Computed values

1. Mo(CO)6/Ni(111), clean surface, undissociated, 1.20 molecules/nm²: vdW-DF2 (remark: at best metastable, as a reacted form is lower in r2SCAN+rVV10) minimum C-Ni distance between adsorbate C and surface Ni 1.88 Å